Computed values

We ran DD-PBE0 on HSE06 geometries on antisite gallium on the nitrogen sublattice in wurtzite GaN (charge +3, spin 1/2, about Cs symmetry, nucleus: Ga with 3 N at 1.89 Å, 3.38 Å from the atom with the most spin) (remark: this charge is never the stable one) and found that its C_Q(⁶⁹Ga) is 88.9 MHz and its spin density integrated over the atom's Voronoi cell is 0.036 electrons.